Simulation summary

1. hydroxylated α-Al2O3(0001), with 15.3 bridging OH per nm², reaction O-H* + O-SiH2I* → (O)2SiH2* + HI (later ligand exchange; following O-H* + SiH2I2 → O-SiH2I* + HI; the grafted Si is bonded to one O of the surface), 1.37 nm² cell: RPBE//r2SCAN+rVV10 (remark: not checked against measurements) reaction energy (to the separated products, at the best site found) 0.17 eV
2. amorphous InGaZnO4 (cooled at 270 K/ps), Zn atom (bonded to 4 O; 3.73 Å from the defect) at an O vacancy holding one H (charge +1; as H on metal; the missing O was bonded to 2 In and 2 Ga; nearest metals Ga at 1.9 Å, In at 2.2 Å, Ga at 2.6 Å, In at 2.8 Å and In at 3.5 Å): r2SCAN (remark: such values missed their lab check; a learned potential made the glass; the sign means little, as η is near 1) quadrupole coupling C_Q of ⁶⁷Zn -13.0 MHz, field-gradient asymmetry η 1
3. aqueous cleavage of the Si-O bond of Si(C2H5)(OH)2-OSiH3 (a cluster model of a low-k film or a silane's monolayer) by F⁻, associative pathway, 3 additional explicit waters, etchant concentration 1 mol/L: LC-ωPBE-D3(BJ)/SMD//B3LYP-D4 (remark: this method missed its lab check; the change with temperature is unreliable) log10 of the Eyring rate per bond in s⁻¹ (80 °C, 1 mol/L of etchant) -0.6
4. Ir atom occupying an W site in amorphous W2N, averaged over sites: r2SCAN (remark: not checked against measurements; a learned potential made the glass; some hops differ from the host atom's; some hops end in hardly any well; sites were chosen for an easy hop of the host's atom) activation energy of the vacancy hop relative to W's own (barrier difference less binding) -0.01 eV
5. gas-phase dissociative ionization e⁻ + SnH2(NCMe) → SnH(NCMe)⁺ + H + 2 e⁻, NCMe: acetonitrile: PBE0-D3(BJ)//ωB97X-D3(BJ) (remark: not checked against measurements) thermochemical threshold energy at 0 K 8.47 eV
6. amorphous indium gallium zinc oxide with an atomic ratio of In:Ga:Zn = 1:3:6, O atom (bonded to 1 Ga and 3 Zn; 2.46 Å from the defect) at an O vacancy (charge 0; the missing O was bonded to 1 Ga and 2 Zn; nearest metals Ga at 1.5 Å, Zn at 1.6 Å, Zn at 2.6 Å, Ga at 2.9 Å and Zn at 3.7 Å): r2SCAN (remark: such values missed their lab check; a learned potential made the glass; includes a lasting rearrangement of the glass) quadrupole coupling C_Q of ¹⁷O 1.17 MHz, field-gradient asymmetry η 0.60
7. CH3CH2CH3_ads → CH3CH2CH2_ads + H_ads on aluminum-terminated theta-phase CuAl2(001): r2SCAN+rVV10//rev-vdW-DF2 (remark: the same calculation in rev-vdW-DF2 missed its lab check) activation barrier from the adsorbed reactant 1.37 eV, energy of the transition state relative to the gas-phase reactant 1.09 eV
8. SbF3⁺ + F + 2e⁻ channel in electron ionization of gaseous SbF4: ωB97M-V//ωB97X-D3(BJ) (remark: not checked against measurements) thermochemical threshold energy at 0 K 13.63 eV